Calculated properties

We ran r2SCAN on La6Ir3Te (P21/m) and found that its NN La–Ir separation is 2.78 angstrom and its NN La–Te separation is 3.37 angstrom. We ran r²SCAN+rVV10 on K2HgPdBr6 (P21/c) and found that its mean atomic volume is 30.9 Å³/atom. We ran r2SCAN on Hf<sub>2</sub>TiNi<sub>3</sub>PdAs<sub>4</sub> (Pm) and found that its electric field gradient V<sub>zz</sub> at Ti is -1.82 ×10²¹ V/m², its EFG asymmetry (Ti) is 0.58, its Ti quadrupolar coupling magnitude is 10.8 MHz and its highest zero-field quadrupole resonance frequency of the Ti nuclei is 2.24 MHz. When ScCo<sub>4</sub>Sn<sub>2</sub>Ge<sub>4</sub> (I-42m) is calculated with r2SCAN, the electric field gradient V<sub>zz</sub> at Sc is 2.22 ×10²¹ V/m², the EFG asymmetry (Sc) is 0.00, the Sc quadrupolar coupling magnitude is 11.8 MHz, the highest zero-field quadrupole resonance frequency of the Sc nuclei is 2.53 MHz, the electric field gradient V<sub>zz</sub> at Co is -2.32 ×10²¹ V/m² and the EFG asymmetry (Co) is 0.41. We ran r2SCAN on Sr<sub>2</sub>Au<sub>6</sub>Zn<sub>3</sub> (R-3c) and found that its real permittivity ε′ at 633 nm is -7.0 and its imaginary dielectric function ε<sub>2</sub>(633 nm) is 18. When GdY<sub>2</sub>Mg<sub>3</sub>ZnGa<sub>2</sub> (Amm2) is calculated with r2SCAN, the plasma frequency is 2.36 eV, the root-mean-square Fermi velocity is 3.48 ×10⁵ m/s, the ρ<sub>0λ</sub> product is 33.2 ×10⁻¹⁶ Ω m², the smallest intraband plasma frequency is 1.21 eV, the ω<sub>p</sub>,max is 3.65 eV and the ρλ product along the best axis is 14.3 ×10⁻¹⁶ Ω m². When Cu5Ag2 (C2/m) is calculated with r2SCAN, the R at λ = 450 nm is 58 %, the R at λ = 550 nm is 68 %, the R at λ = 633 nm is 77 % and the R at λ = 650 nm is 80 %. We ran r2SCAN on Y<sub>3</sub>RhSn<sub>2</sub> (Pnma) and found that its total spin moment M<sub>spin</sub> with spin–orbit coupling (SOC) is 0.32 μB per formula unit. We ran r2SCAN on CaYPtGa (Amm2) (remark: metallic, and in good metals electrons carry most of the heat) and found that its κ<sub>el</sub> at 300 K from the Wiedemann–Franz relation is 12 W/mK, its K/μ is 2.89, its longitudinal wave velocity is 3.75 km/s, its speed of sound (transverse waves) is 1.83 km/s, its Debye-averaged speed of sound is 2.05 km/s, its T<sub>Debye</sub> is 213 K and its κ<sub>L</sub>,min is 0.50 W/mK. When Cs<sub>2</sub>Li<sub>2</sub>PbBr<sub>6</sub> (C2/m) is calculated with r²SCAN+rVV10, the band center ε_4p − E<sub>VBM</sub> of occupied Br states is -1.40 eV. When Ti<sub>2</sub>Cr<sub>4</sub>C<sub>3</sub>As<sub>3</sub> (C2/c) is calculated with r2SCAN, the number of 4s electrons per arsenic atom in filled states is 1.6, the band center ε_4s − E<sub>F</sub> of occupied As states is -11.83 eV, the number of 4p electrons per arsenic atom in filled states is 3.7 and the band center ε_4p − E<sub>F</sub> of occupied As states is -4.02 eV. When C<sub>20</sub>H<sub>14</sub>N<sub>6</sub>PdS<sub>4</sub> (P-1) is calculated with r²SCAN+rVV10, the K/μ is 2.83, the longitudinal wave velocity is 3.37 km/s, the speed of sound (transverse waves) is 1.65 km/s, the Debye-averaged speed of sound is 1.85 km/s, the T<sub>Debye</sub> is 245 K and the κ<sub>L</sub>,min is 0.73 W/mK. When CoRh<sub>6</sub>Pt<sub>5</sub> (Immm) is calculated with r2SCAN, the magnitude of m<sub>s</sub>(Co) with SOC is 2.34 μB, the magnitude of m<sub>s</sub>(Rh) with SOC is 0.45 μB, the magnitude of m<sub>s</sub>(Pt) with SOC is 0.19 μB and the total spin moment M<sub>spin</sub> with spin–orbit coupling (SOC) is 5.78 μB per formula unit. When Na<sub>5</sub>CuO<sub>2</sub>(OH)<sub>2</sub> (Pnma) is calculated with r²SCAN shifted to the HSE06 gap, the direct absorption onset at α = 1 μm⁻¹ is 4.02 eV, the computed E<sub>onset</sub> − E<sub>g</sub> is 0.69 eV, the direct absorption onset at α = 10 μm⁻¹ is 4.53 eV, the direct absorption coefficient at 589 nm is 0.00 per μm and the ideal solar cell efficiency η (thickness L = 0.5 μm, direct absorption) is 0.4 %. When V<sub>6</sub>CoSi (Pm-3) is calculated with r2SCAN, the N_3d(E<sub>F</sub>) of V in states/(eV·V atom) is 1.36, the N_3d(E<sub>F</sub>) of Co in states/(eV·Co atom) is 0.82 and the N_3p(E<sub>F</sub>) of Si in states/(eV·Si atom) is 0.17. We ran r2SCAN on Ba5Ir2O9 (P321) and found that its density-of-states mass of conduction electrons is 8.3 m0, its N<sub>c</sub> at 300 K is 6e+20 cm^-3, its ΔE to next CB is 0.09 eV, its hole eff. mass is 7.4 m0, its hole DOS effective mass is 8.9 m0 and its hole effective density of states (Nv) at 300 K is 6.6e+20 cm^-3. When IrPdAs (P4/nmm) is calculated with r2SCAN, the second-order elastic constant C<sub>11</sub> is 242 GPa, the second-order elastic constant C<sub>12</sub> is 151 GPa, the second-order elastic constant C<sub>13</sub> is 128 GPa, the second-order elastic constant C<sub>33</sub> is 304 GPa, the second-order elastic constant C<sub>44</sub> is 6.0 GPa and the second-order elastic constant C<sub>66</sub> is 97.6 GPa. When Ba<sub>2</sub>BeH<sub>6</sub> (P-3m1) is calculated with r2SCAN, the ΔE<sub>f</sub> is -0.47 eV atom⁻¹. We ran r2SCAN on Ta<sub>4</sub>MoAs<sub>4</sub> (I4/m) and found that its lightness (L*) is 75, its redness (a*) is 0.00, its b* value is 6 and its chroma (C*<sub>ab</sub>) is 6. When Na<sub>2</sub>PtO<sub>3</sub> (Fddd) is calculated with r²SCAN shifted to the HSE06 gap, the direct absorption onset at α = 1 μm⁻¹ is 3.37 eV, the computed E<sub>onset</sub> − E<sub>g</sub> is 0.09 eV, the direct absorption onset at α = 10 μm⁻¹ is 3.60 eV, the direct absorption coefficient at 589 nm is 0.00 per μm and the ideal solar cell efficiency η (thickness L = 0.5 μm, direct absorption) is 1.8 %. We ran r²SCAN+U shifted to the HSE06 gap on CoP<sub>3</sub>O<sub>9</sub> (Pccn) and found that its refractive index n<sub>a</sub> at 589 nm is 1.72, its b-axis refractive index at 589 nm is 1.81 and its index of refraction along c at a wavelength of 589 nm is 1.74. We ran r2SCAN on CaOs<sub>2</sub>P<sub>2</sub> (I4/mmm) and found that its mean atoms-in-molecules (AIM) basin volume for Ca is 12.4 Å³, its mean atoms-in-molecules (AIM) basin volume for Os is 18.6 Å³ and its mean atoms-in-molecules (AIM) basin volume for P is 15.8 Å³. When Ca<sub>5</sub>GaAl<sub>2</sub> (I4/mcm) is calculated with r2SCAN, the ρλ along the worst axis is 38.2 ×10⁻¹⁶ Ω m² and the degree of transport spin polarisation is 14 %. When Na<sub>3</sub>Pd<sub>3</sub>Cd<sub>2</sub> (P-62m) is calculated with r2SCAN, the unscreened intraband plasma energy is 5.06 eV, the lowest principal unscreened plasma frequency is 4.19 eV, the lowest plasmon energy is 7.90 eV, the interband transition threshold is 0.60 eV, the quasi-static Q<sub>LSPR</sub> (−ε<sub>1</sub>/ε<sub>2</sub>) at 633 nm is 0.57 and the solar absorptivity of the opaque material is 34 %. We ran r2SCAN on Pd12Sn3Te (P4/mmm) and found that its Fermi-level density of states is 0.31 per eV per atom. We ran r²SCAN+U on Na<sub>2</sub>GaCrF<sub>8</sub> (Cmmm) and found that its mean atomic volume is 12.5 Å³/atom. When B32 LiIn is calculated with r2SCAN, the NN Li–In separation is 2.96 angstrom and the Li–Li nearest-neighbor distance is 2.96 angstrom. We ran r²SCAN+rVV10 on CdGaSbTe (R3m) and found that its CBM effective mass is 0.04 m0. When In<sub>8</sub>As (I4/mmm) is calculated with r2SCAN, the electric field gradient V<sub>zz</sub> at As is 4.30 ×10²¹ V/m², the EFG asymmetry (As) is 0.00, the As quadrupolar coupling magnitude is 32.4 MHz and the highest zero-field quadrupole resonance frequency of the As nuclei is 16.2 MHz. When Li2MnV(PO4)2(OH)2 (P-1) is calculated with r²SCAN+U, the mean atoms-in-molecules (AIM) basin volume for Li is 3.1 Å³, the mean atoms-in-molecules (AIM) basin volume for Mn is 7.8 Å³, the mean atoms-in-molecules (AIM) basin volume for V is 8.0 Å³, the mean atoms-in-molecules (AIM) basin volume for H is 1.7 Å³, the mean atoms-in-molecules (AIM) basin volume for P is 2.7 Å³ and the mean atoms-in-molecules (AIM) basin volume for O is 14.3 Å³. We ran r2SCAN on Hf2ZrTaFe8 (P3m1) and found that its number of 5d electrons per hafnium atom in filled states is 3.2, its band center ε_5d − E<sub>F</sub> of occupied Hf states is -2.42 eV, its number of 4d electrons per zirconium atom in filled states is 3.2, its band center ε_4d − E<sub>F</sub> of occupied Zr states is -2.48 eV, its number of 5d electrons per tantalum atom in filled states is 4.0 and its band center ε_5d − E<sub>F</sub> of occupied Ta states is -2.45 eV. When SrCaZrTiO6 (F-43m) is calculated with r2SCAN, the O quadrupolar coupling magnitude is 0.633 MHz and the highest zero-field quadrupole resonance frequency of the O nuclei is 0.178 MHz.